Calculations on Sc3Al (Immm) with DFT-r2SCAN yield a mean imaginary dielectric constant ε₂ due to interband transitions at wavelengths of 800 to 2500 nm of 30.

With DFT-r2SCAN, we obtain for NiAs-type beryllium telluride a mean imaginary dielectric constant ε₂ due to interband transitions at wavelengths of 800 to 2500 nm of 1.0.

With r²SCAN+rVV10, we obtain for orthorhombic La₃As₂Te (Immm, #71) a mean imaginary dielectric constant ε₂ due to interband transitions at wavelengths of 800 to 2500 nm of 0.27.

With DFT-r2SCAN, we obtain for La2Cu2Sn (Cmmm) a mean imaginary dielectric constant ε₂ due to interband transitions at wavelengths of 800 to 2500 nm of 36.

Calculations on tetragonal FeRhAu₂ (P4mm, #99) with DFT-r2SCAN yield a mean imaginary dielectric constant ε₂ due to interband transitions at wavelengths of 800 to 2500 nm of 46.

Calculations on La2Pd3Sb (P63/mmc) with DFT-r2SCAN yield a mean imaginary dielectric constant ε₂ due to interband transitions at wavelengths of 800 to 2500 nm of 13.

Calculations on tetragonal LaMg₆Si₂ (P4/mmm, #123) with DFT-r2SCAN yield a mean imaginary dielectric constant ε₂ due to interband transitions at wavelengths of 800 to 2500 nm of 50.

With DFT-r2SCAN, we obtain for orthorhombic Hf₆MnRu₅ (Immm, #71) a mean imaginary dielectric constant ε₂ due to interband transitions at wavelengths of 800 to 2500 nm of 14.

Calculations on hexagonal Ta₄GaGeC₂ (P6̄m2, #187) with DFT-r2SCAN yield a mean imaginary dielectric constant ε₂ due to interband transitions at wavelengths of 800 to 2500 nm of 36.

Calculations on monoclinic Mo₂As₃ (C2/m, #12) with DFT-r2SCAN yield a mean imaginary dielectric constant ε₂ due to interband transitions at wavelengths of 800 to 2500 nm of 26.

Calculations on tetragonal BaIr₂Si₂ (I4/mmm, #139) with DFT-r2SCAN yield a mean imaginary dielectric constant ε₂ due to interband transitions at wavelengths of 800 to 2500 nm of 17.

Calculations on hexagonal Hf₄ZnC₂As (P6̄m2, #187) with DFT-r2SCAN yield a mean imaginary dielectric constant ε₂ due to interband transitions at wavelengths of 800 to 2500 nm of 27.

With r²SCAN+rVV10, we obtain for tetragonal Y₂MgSb₄ (P4̄m2, #115) a mean imaginary dielectric constant ε₂ due to interband transitions at wavelengths of 800 to 2500 nm of 12.

Calculations on orthorhombic MgAg₆Zn₅ (Cmmm, #65) with DFT-r2SCAN yield a mean imaginary dielectric constant ε₂ due to interband transitions at wavelengths of 800 to 2500 nm of 11.

Calculations on tetragonal Cr₂MnRu (P4mm, #99) with DFT-r2SCAN yield a mean imaginary dielectric constant ε₂ due to interband transitions at wavelengths of 800 to 2500 nm of 35.

With DFT-r2SCAN, we obtain for orthorhombic ZrCoAl₃ (Pnma, #62) a mean imaginary dielectric constant ε₂ due to interband transitions at wavelengths of 800 to 2500 nm of 28.